Computed values

harmonic transition-state theory on RPBE//rev-vdW-DF2 run on AlClI₃* dissociation to AlClI₂* + I* on the Al₃Sc(111) surface exposing both Al and Sc (remark: further bonds break past the saddle) finished: log10 of the forward rate constant in s⁻¹ (200 °C) = 9.4, log10 of the forward rate constant in s⁻¹ (300 °C) = 9.9, log10 of the forward rate constant in s⁻¹ (400 °C) = 10.3, log10 of the backward rate constant in s⁻¹ (300 °C, per site at unit coverages) = 3.7
r²SCAN+rVV10 with HSE06 band edges run on γ-InSe [No. 160], Cᵢ, at the chemical-potential limit giving the lowest formation energy, Δμ(C) = 0 eV (elemental reference) (remark: a lower state may be missing; the defect may not keep this charge in a larger cell; not checked against measurements) finished: formation energy with Fermi level at valence band top (charge +2) = 5.09 eV